Simulation summary

zircon-type ScPO₄ [I4₁/amd, no. 141] (+1.6% uniaxial strain along [100]) was studied in mBJ (remark: doubtful), where its hole mass (harmonic mean over directions) equals 3.284 m_e.